At the rev-vdW-DF2 level, an ordered monolayer of the phosphonic acid C11H26NO3P (R-PO(OH)2 → RPO3H* + H*, R = 11-aminoundecyl, H* on a surface anion) on bare rutile SnO₂(110) (2.33 molecules/nm², 1 per cell) (remark: this kind of calculation missed its lab check; sensitive to the slab's thickness; such tilts were far too large; protons moved, so the layer isn't quite the equation's product) shows a tail tilt angle θ from the surface normal of 65 degrees.